DFT results

[r²SCAN+rVV10] hydroxylated (101) face of α-cristobalite SiO2 with 4.9 OH nm⁻² present as single silanols, band of the O-H stretch of OH bonded to Si (the higher in wavenumber of 2 such; one mode per cell) at the reacting site after the step O-SiMe3* + Si2Cl6 → O-Si(SiCl3)Cl2* + SiMe3Cl (earlier: SiMe3(NMe2) binds at O-H and loses NMe2 as HNMe2; SiCl3 = trichlorosilyl), cell covering 1.6 square nanometres (remark: such values missed their lab check in r2SCAN+rVV10; the product may have lower forms): ν̃_harm = 3836 cm⁻¹, anharmonic vibrational frequency in the Morse approximation = 3650 cm⁻¹, ω_harm (D in place of H) = 2793 cm⁻¹
[PBEsol ΔSCF on r²SCAN+rVV10 geometries] hydroxylated monoclinic HfO2(001), with 7.6 bridging OH per nm², surface O atom (bonded to 2 Hf, and to Al of the adsorbate; 0.6 Å below the adsorbate-free surface's top heavy atom) beside the adsorbed product of the step O-H* + AlMe2Cl → O-AlMeCl* + CH4, coverage 0.95 per nm² (remark: its lab check passed, but had no case like this; the product may have lower forms): O 1s binding energy (referenced to the vacuum level of the adsorbate-free surface, calibrated to one measured line) = 535.34 eV, binding energy offset of the oxygen 1s photoemission peak from the substrate's own peak = -0.06 eV
[r²SCAN+rVV10] O3 adsorbed on fluorinated α-Al2O3(1-102) with 8.2 terminal F and 8.2 bridging F per nm², molecular adsorption, coverage 0.82 nm⁻² (remark: not checked against measurements; the surface is metastable, as it has a lower form; a bond of the surface opens): ΔE_ads (negative means binding) = -0.97 eV